Simulation summary

Task: estimate the DD-PBE0 on HSE06 geometries result for a defect pair of an Al atom occupying a Hf lattice site and a N atom occupying an O lattice site in ordered Hf0.5Zr0.5O2 (Pc, No. 7) (polar orthorhombic phase, Hf and Zr in alternate (001) planes, charge +3, spin 1/2, on the O site with 2 Hf and 1 Zr at a mean 2.11 Å, about C1 symmetry, nucleus: Hf with 7 O at 2.08 to 2.28 Å, 3.03 Å from the atom with the most spin) (remark: the isotropic part lacks core polarization).
Answer: ¹⁷⁷Hf isotropic hyperfine parameter a_iso 4.51 MHz and ¹⁷⁷Hf anisotropic hyperfine parameter b (A∥ = a + 2b) 0.72 MHz

Task: estimate the HISS result for a Sb atom occupying a Hf lattice site in hafnon (hafnium silicate) (M_tot = 0 μ_B at q = -3, M_tot = 1 μ_B at q = -4) (remark: one charge is never the lowest (negative U); this method missed its lab check).
Answer: E(-3/-4) - E_VBM 7.43 eV and E_CBM - E(-3/-4) 0.78 eV

Q: What does HSE06 give for a Co interstitial defect in rhombohedral bismuth(III) selenide (remark: this charge state isn't settled)?
A: The nearest-neighbor Co-Se distance (charge state +2) is 2.36 Å.

Task: estimate the r2SCAN ΔSCF result for a defect pair of a Ca atom occupying a Ga lattice site and a missing O atom in beta-gallium(III) oxide (charge +1, on the Ga site with 4 O at 1.84 to 1.87 Å, the O site with 3 Ga at 1.84 to 1.94 Å and the Ga site with 6 O at 1.94 to 2.07 Å, atom: Ca with 5 O at 2.15 to 2.40 Å, part of the defect) (remark: such values missed their lab check, which had only other elements).
Answer: Ca 2p binding energy minus that of calcium substituting for gallium in charge state -1 1.80 eV, initial-state term of ΔEB(Ca 2p) (reference: Ca on the Ga site, defect charge -1) 1.87 eV and final-state screening term in ΔEB(Ca 2p) relative to Ca_Ga(q = -1) -0.07 eV

Task: estimate the DD-PBE0 on HSE06 geometries result for a defect pair of a Zr atom occupying an In lattice site and a missing In atom in bixbyite indium(III) oxide (charge -1, spin 1/2, on the In site with 6 O at a mean 2.18 Å and the In site with 6 O at a mean 2.19 Å, about C1 symmetry, nucleus: In with 6 O at 2.12 to 2.22 Å, 2.16 Å from the atom with the most spin) (remark: this charge is never the stable one; the isotropic part lacks core polarization).
Answer: Fermi contact hyperfine parameter a of ¹¹⁵In -119 MHz and anisotropic ¹¹⁵In hyperfine interaction constant b (A∥ = a + 2b) -2.05 MHz

Q: What does r2SCAN+rVV10 give for the reaction La-O + H2 → La-H + H-O of one molecule with one La-O bond in amorphous LaAlO3 (at one 2.5 Å bond picked as typical, with the attacked La bonded to 8 O, and the leaving O to 1 Al and 3 La at angles of 92°, 98° and 104° to the bond) (remark: barely checked against measurements; a learned potential made the glass; other bonds change too; probably about 0.2 eV too low, to judge by coupled cluster on molecules; the search is unsure in glasses with a metal; includes the molecule's move from another atom, where it may react more easily; leaves out any barrier to the bond's final parting)?
A: The ΔE‡ relative to the molecule's lowest minimum beside the bond is 0.79 eV.

Q: What does r2SCAN give for an O atom (bonded to 1 In, 2 Ga and 1 Zn; 3.27 Å from the defect) at interstitial H (charge -1; as a hydroxyl; nearest metals Zn at 2.2 Å, In at 2.4 Å, In at 2.6 Å, In at 2.8 Å and Ga at 3.3 Å) in amorphous In-Ga-Zn oxide (In:Ga:Zn = 2:3:1) (remark: such values missed their lab check; a learned potential made the glass; metals trap two of the electrons, and in HSE06 such forms are almost never as stable as charge +1)?
A: The NQCC C_Q for ¹⁷O is 4.20 MHz and the ηQ is 0.46.

Task: estimate the rev-vdW-DF2 result for an ordered monolayer of the thiol C6H5F9S (R-SH → RS* + ½ H2, R = 1H,1H,2H,2H-perfluorohexyl) on bare NiAl(110) (2.47 molecules per nm², 2 per cell) (remark: this kind of calculation missed its lab check; such tilts were far too large).
Answer: avg. tail tilt vs. surface normal 62 °

Q: What does optB88-vdW//rev-vdW-DF2 give for the surface step cod* + O* → cyclo[CH2CH2CHCHCH2CHCHCH]* + OH* on Ir(100) (cod: 1,5-cyclooctadiene) (remark: the same calculation in rev-vdW-DF2 missed its lab check)?
A: The transition-state energy relative to the separately adsorbed reactants is 1.01 eV.

Q: What does r2SCAN+rVV10 on rescaled rev-vdW-DF2 geometries give for an atomic O overlayer on Pt(111) (O coverage of 14.8 atoms/nm²) (remark: the same calculation in rev-vdW-DF2 missed its lab check on pure metals; metastable, as a structure with a displaced host atom lies over 1 eV lower)?
A: The average adsorption energy per O atom relative to H2O(g) − H2(g), negative if exothermic is 2.13 eV.

Q: What does rev-vdW-DF2 give for an ordered monolayer of the phosphonic acid C11H26NO3P (R-PO(OH)2 → RPO3H* + ½ H2, R = 11-aminoundecyl) on Al(111) (clean surface) (Γ = 4.15 molecules nm⁻², 2/cell) (remark: not checked against measurements; a thicker slab binds a little more weakly)?
A: The per-molecule reaction energy ΔEr (from the uncoated surface and gaseous reactant, ΔEr < 0 favorable) is -3.42 eV and the monolayer formation energy per unit area from the uncoated surface and the gas (negative if favourable) is -14.2 eV/nm².

Task: estimate the PBE0-D3(BJ)//ωB97X-D3(BJ) result for the gas-phase silylation Ni(tmeda)Cl2 + SiH2Cl2 → Ni(SiHCl2)(tmeda)Cl + HCl (tmeda: tetramethylethylenediamine) (remark: not checked against measurements; spin-contaminated).
Answer: H(TS) − H(separated reactants) at 298 K on the singlet (S = 0) surface 114.3 kJ/mol

Q: What does LAK on r2SCAN geometries give for a Zn atom (bonded to 4 O at 1.92 to 2.03 Å) in In-Ga-Zn oxide (amorphous, 10:1:1 metal atomic ratio) (quenched, defect-free, sample ID 5) (remark: such values missed their lab check; a learned potential made the glass)?
A: The ⁶⁷Zn quadrupole coupling constant (C_Q) is 19.5 MHz.

Q: What does r2SCAN+rVV10 give for one Sc atom on free-standing monolayer 1H-MoTe2 with one Mo vacancy (where it lands, in a periodic sheet of 62 atoms)?
A: The highest occupied level relative to vacuum on the atom side is -4.32 eV and the lowest unoccupied molecular orbital (LUMO) energy with respect to the vacuum on the atom's side of the sheet is -3.88 eV.

Q: What does PBEsol on rescaled r2SCAN geometries give for interstitial O paired with interstitial S in copper dialuminide (I4/mcm, No. 140) (structure: θ phase, supercell: 96 sites, pair distance: 4.91 Å, shared host neighbours: none, O coordination: 4 Al, S coordination: 4 Al) (remark: not checked against measurements; the lone S has another site of nearly the same energy)?
A: The pair binding energy (positive when binding is favorable) is -0.024 eV.

Q: What does HSE06 on r2SCAN geometries give for an O atom (bonded to 3 In; 2.91 Å from the defect) at an O vacancy holding one H (charge -1; as H on metal; the missing O was bonded to 3 In and 1 Zn; nearest metals In at 1.8 Å, In at 2.3 Å, Zn at 2.7 Å, In at 3.7 Å and In at 3.8 Å) in a-In-Zn-O (cation ratio In:Zn = 2:1) (remark: such values missed their lab check; a learned potential made the glass; it may ionize in a larger cell; metals trap two of the electrons, and in HSE06 such forms are almost never as stable as charge +1)?
A: The NQCC C_Q for ¹⁷O is 4.65 MHz.

Task: estimate the optB86b-vdW result for a bilayer of α-In2Se3-type In2Te3 (fourfold side down) on α-In2Se3-type In2Te3 (fourfold side up) in AcBbA BaAcB stacking (site letters run upward through the stack, cations lowercase and anions uppercase) (remark: not checked against measurements).
Answer: interlayer shear mode (SM) frequency for rigid layers 10.1 cm-1 and layer-breathing phonon frequency with the layers treated as rigid 18.7 cm-1

Task: estimate the r2SCAN ΔSCF on r2SCAN+rVV10 geometries result for an N atom (in a molecule with no bond to the surface; bonded to C and W; one of 2 alike) of intact adsorbed W(NtBu)2(NMe2)2 on α-cristobalite SiO2(101) surface with 2.4 OSi(CH3)3 and 2.4 OH groups per nm² (surface coverage 0.61 nm⁻²) (remark: its lab check passed, but had no case like this; one of several forms of this termination).
Answer: BE(N 1s) relative to E_vac of the surface prior to adsorption (single-line experimental calibration) 401.30 eV

Task: estimate the r2SCAN result for one Co atom inserted into a silicon-rich a-SiN:H network containing 13% hydrogen (lowest-energy site per supercell, averaged over supercells) (remark: not checked against measurements; the glass is a bond-switching model).
Answer: E(+1/-1) - E_VBM 1.02 eV

Q: What does PBEsol + non-self-consistent spin-orbit coupling on rescaled r2SCAN geometries give for a freestanding 1.36-nm-diameter nanowire oriented along the [110] direction of zirconium trialuminide (I4/mmm, No. 139) (D0₂₃-type, 48 atoms per period along the axis, Al36Zr12) (remark: functionals differ widely on its moments; its moments gain little, and may vanish with more k-points; run without spin, though it may be magnetic)?
A: The g(EF), electronic density of states per atom at the Fermi level is 0.594 states/(eV atom).

Task: estimate the r2SCAN+rVV10 result for the reaction Si-O + CH3OH → Si-OCH3 + H-O of one molecule with one Si-O bond in H-containing amorphous SiOCN (11 at.% H, simulated as Si40O40N18C10H14) (one site chosen for a low-lying TS, d(Si–O) = 1.63 Å, ∠Si–O–Si = 156°, 4 O on the attacked Si, 2 Si on the leaving O) (remark: barely checked against measurements; the glass is a bond-switching model; probably about 0.2 eV too low, to judge by coupled cluster on molecules).
Answer: relative TS energy ΔETS (w.r.t. the gas-phase reactant and guest-free glass) 0.14 eV and ΔE‡ relative to the molecule's lowest minimum beside the bond 0.95 eV

Task: estimate the RPBE result for boron at the coincidence-lattice interface of molybdenum (110) with the (0001) face of β-phase Si3N4 (Γ = 1/1.05 atoms/nm², 15:2 interface supercell, twisted by 19.5°, Si3N4 lattice strained 3.6% and 1.5%) (remark: the same calculation in r2SCAN missed its lab check; an idealized interface, with no sites tried inside the Si3N4; the fracture surfaces are metastable).
Answer: effect of solute on work of separation, per solute atom, Rice-Wang (positive = cohesion-enhancing, negative = embrittling), Mo-side fracture surface carrying the solute 0.31 eV

Q: What does r2SCAN+rVV10 give for the reaction OH* + NH3 → NH2* + H2O (surface group's replacement) on OH-covered wurtzite ZnO(0001) with 5.6 bridging OH groups per nm² (surface cell area 1.08 nm²) (remark: the polar slab has an unscreened field; the product isn't quite the equation's)?
A: The product-state bond length of the newly formed Zn–N bond is 2.03 Å.

Task: estimate the r2SCAN result for an O atom (bonded to 2 In and 2 Zn; 3.29 Å from the defect) at an O vacancy (charge +2; the missing O was bonded to 2 In and 2 Zn; nearest metals Zn at 1.8 Å, In at 2.6 Å, Zn at 2.6 Å, In at 2.7 Å and In at 3.4 Å) in amorphous In-Ga-Zn oxide (In:Ga:Zn = 2:1:3) (remark: not checked against measurements; a learned potential made the glass; includes a lasting rearrangement of the glass; without the cell's charged background, about 0.2 eV higher per unit of positive charge; with the core hole its sign may differ).
Answer: initial-state O 1s core-level shift (CLS) from the mean O binding energy in the defect-free film 0.13 eV and initial-state O 1s core-level shift (CLS) from the same atom's binding energy in the pristine structure 0.14 eV